Calculated properties

formula; symmetry; case; method; remark; result
SnSiO4; C2221; -; SevenNet-l3i5 (machine-learned potential); -; volume 17.5 Å³/atom
CdHg5Zn2S4Se4; Amm2; -; PBEsol+D3(BJ); doubtful: it includes the strain energy of another functional's geometry; energy of mixing from Cd3ZnS2Se2 and Hg3ZnS2Se2 in the Pmm2 structure 0.609 meV/atom
HfTi2C3; Immm; -; SevenNet-0 (machine-learned potential); -; "transverse speed of sound in a polycrystal 4.248 km/s; elastic Debye temperature 630.8 K"
cotunnite-type CaH2; Pnma; neutral F interstitial (F_i), supercell of 24 atoms; DFT-r2SCAN; -; largest shift of a host atom 2.762 Å
Ge5Si; P63mc; neutral Li interstitial (Li_i), 48-site supercell, μ_Ge at the Ge-rich limit; DFT-PBE; -; defect formation energy -0.02 eV
In3GaTe2Se2; P3m1; Bi at the Te position (BiTe) (site 1 of 2), substitution level 1/8; DFT-HSE06; doubtful; "net spin moment of the cell 0.000 μB; largest spin moment on one atom 0.000 μB"
wurtzite CdS; -; In at the Cd position (InCd), substitution level 1/18; DFT-PBE; -; substitution energy 0.80 eV
ZrO2; Ccce; under -3.6% of biaxial strain in the (110) plane; DFT-PBE; -; "lattice constant a 4.939 Å; lattice constant b 5.197 Å; lattice constant c 5.090 Å"